## bare RuAl(110), surface Ru atom (bonded to 6 Al and 4 Ru, and to I of the adsorbate; level with the adsorbate-free surface's top heavy atom; one of 4 alike) beside intact adsorbed TiI4, coverage 1.00 per nm²
PBEsol ΔSCF on r²SCAN+rVV10 geometries results
remark: its lab check passed, but had no case like this; partly dissociated, with a bond stretched by over 18%; at best metastable, as a reacted form is lower
Ru 3d5/2 CLS relative to the substrate component: 0.03 eV

## wurtzite Al0.75Sc0.25N doped with 8.33% La on the cation sites, (0001) film, -2% biaxial strain, one Al32Sc12La4N48 SQS
DFT-PBEsol results
remark: the same calculation in r2SCAN+rVV10 missed its lab check
high-frequency dielectric constant perpendicular to the c axis: 5.78
high-frequency dielectric constant parallel to the c axis: 5.95

## a-Al2O3 on a-SiO2, O atom (bonded to 1 Si at 1.60 Å and 1 Al at 1.76 Å with an angle of 143°; 1.4 Å into the amorphous SiO2 from the interface) in a stack
PBEsol ΔSCF on HSE06 geometries results
remark: atoms' shifts narrowly missed their lab check; one small model of the interface; includes this model's interface dipole
O 1s BE shift (reference: mean peak position inside the amorphous Al2O3 film): -0.58 eV
initial-state shift ΔEB of the O 1s level relative to its mean in the interior of the amorphous Al2O3: -0.88 eV
final-state term of ΔEB(O 1s) relative to the mean line inside the a-Al2O3: 0.30 eV

## Al (space group Fm-3m), in shear on (111) along [1-10], other stresses relaxed
DFT-r2SCAN results
lowest Christoffel eigenvalue ρv² over all propagation directions at 10.5% shear strain: 17.0 GPa
lowest Christoffel eigenvalue ρv² over all propagation directions at 14% shear strain: 9.4 GPa

## CH3CH2CH2CH surface species on an Al3Ti(110) slab with aluminum termination
r²SCAN+rVV10//rev-vdW-DF2 results
remark: the same calculation in rev-vdW-DF2 missed its lab check
formation energy (reference species: CH4(g), H2(g)): 3.04 eV

## clean (100)-oriented TiN surface, tricarbonyl(trimethylenemethane)ruthenium adsorbed on a full inhibitor layer of ethanol (bound by EtOH → C2H5O* + ½ H2; 6.7 per nm²), less one molecule per cell,, simulation cell cross-section 1.78 nm²
r²SCAN+rVV10 results
nearest-neighbor distance from the molecule's C to inhibitor H: 2.79 Å
vertical position of the precursor's Ru atom relative to the topmost non-hydrogen atom of the unperturbed layer, positive above: 2.4 Å
Bader charge of the adsorbate: -0.01 e

## amorphous SiO2 with 4.1 OH per nm², trimethylaluminium adsorbed on a full inhibitor layer of acetic acid (bound by AcOH + OH* → C2H3O2* + H2O; 3.4 per nm²), less one molecule per cell,, 1.45 nm² cell
HSE06-D3(BJ)//r²SCAN+rVV10 results
remark: not checked against measurements; one patch of a glass that a learned potential made; the slab has a lower form
E_ads of the molecule (negative = bound): -1.06 eV

## tin on the gallium site with added hydrogen near the interface of a-SiO2 on a-InGaZnO4, in the amorphous InGaZnO4, 2.6 Å away from interface 1
DFT-HSE06 results
remark: one site in one model; shallow levels aren't counted
lowest-formation-energy charge state across the whole amorphous InGaZnO4 band gap: 2 e

## AlB2-type TiB2 (space group P6/mmm), r2SCAN structure
PBEsol + Boltzmann transport with a constant mean free path results
remark: the same calculation in r2SCAN missed its lab check
low-field ordinary Hall constant at 295 K for a field applied along the a direction (positive if hole-like): -23.2 ×10⁻¹⁰ m³/C
low-field ordinary Hall coefficient RH at 295 K for B ∥ c: -15.2 ×10⁻¹⁰ m³/C
directional mean of the ordinary Hall coefficient for ωcτ ≪ 1 at 295 K (RH < 0 for electrons): -20.5 ×10⁻¹⁰ m³/C

## Mg and Hf co-doped wurtzite GaN (8.33% and 8.33% of cation sites, respectively), (0001) film, 0% biaxial strain, one Ga40Mg4Hf4N48 SQS
DFT-PBEsol results
remark: not checked against measurements
unit-cell dimension a: 3.233 Å
lattice parameter c: 5.200 Å

## HfZrO4 (space group Pc), interstitial O, polar orthorhombic phase, Hf and Zr in alternate (001) planes, charge 0, on the O site with 2 Zr at 2.04 to 2.16 Å and 1 Hf at 2.13 Å, atom: O with 1 O at 1.46 Å, 2 Zr at 2.08 to 2.13 Å and 1 Hf at 2.73 Å, bonded to the defect's own O
r²SCAN ΔSCF results
remark: such values missed their lab check
O 1s binding energy shift with respect to the corresponding site in the pristine bulk: 2.47 eV
O 1s core-level binding energy shift relative to the average over O sites in the perfect crystal: 2.25 eV
initial-state term of ΔEB(O 1s) (defective minus perfect crystal, same site): 2.37 eV
core-hole screening component of the oxygen 1s XPS chemical shift vs. the same crystallographic site in the defect-free crystal: 0.10 eV

## grain-boundary diffusion of S along the Σ11 (113)[1-10] symmetric tilt boundary of fcc Cu
DFT-r2SCAN results
remark: this method missed its lab check
migration energy of the S–vacancy pair on Cu sites along [1-10]: 0.80 eV
migration energy of the S–vacancy pair on Cu sites along [33-2]: 1.01 eV
S interstitial(cy) migration barrier along [1-10]: 1.12 eV
S interstitial(cy) migration barrier along [33-2]: 1.48 eV